Calculated properties

compound  space group  method  remark  bulk modulus B_0 [GPa]
Hf3TiS8  R-3m  DFT-r2SCAN  -  50
Ti2CPb  C2/m  DFT-r2SCAN  -  124
In2AlF6  C2/m  DFT-PBEsol  -  52
AgCu9  P4/m  DFT-PBEsol  -  161
Pd2Au3In  Fddd  MACE-MPA-0 (machine-learned potential)  -  126
CaMgF4  I41md  DFT-r2SCAN  -  83
In2BP3  I-4m2  MACE-MPA-0 (machine-learned potential)  -  73
PtPd4Ag4  I4/mmm  PET-OMAD-S (machine-learned potential)  -  158
Fe7Pt6Pd  P4/mmm  DFT-PBEsol  -  225
SnGeSiO6  P312  DFT-PBEsol  -  233
Al3BAs2P2  Cm  GFN1-xTB (tight binding)  -  82
InB3N4  P3m1  MACE-MPA-0 (machine-learned potential)  doubtful: it relaxed to a cell whose proportions differ from the given one's by over 8%  217
La2PdN2  I4/mmm  DFT-PBEsol  -  120
ZrIr2Cu  P4/mmm  SevenNet-0 (machine-learned potential)  -  239
Ti4Ir3  P63/m  DFT-PBEsol  -  198
Mg12PdIn3  P4/mmm  PET-OMat-S (machine-learned potential)  -  42